{"formula": "Ti4C3", "sg": "R3m", "case": "-2% uniaxial strain along [0001]", "xc": "PBEsol", "density of states within about 0.2 eV of the Fermi level [states/eV per atom]": 0.390, "energy relative to the unstrained cell [meV/atom]": 3.977, "uniaxial stress, positive in tension [GPa]": -5.558}
{"formula": "tetragonal IrCoAl2", "sg": "P4/mmm", "xc": "r²SCAN", "density of states within about 0.2 eV of the Fermi level [states/eV per atom]": 0.201, "mean Fermi velocity [10⁵ m/s]": 6.731, "spin polarisation near the Fermi level [%]": 38.48, "largest spin moment on one atom [μB]": 0.611}
{"formula": "trigonal SnCd2Se2Te", "sg": "P3m1", "case": "at 1.5 GPa", "xc": "r²SCAN", "density of states within about 0.2 eV of the Fermi level [states/eV per atom]": 0.120}
{"formula": "cubic PbGe", "sg": "F-43m", "xc": "PBE", "density of states within about 0.2 eV of the Fermi level [states/eV per atom]": 0.192, "mean Fermi velocity [10⁵ m/s]": 7.831}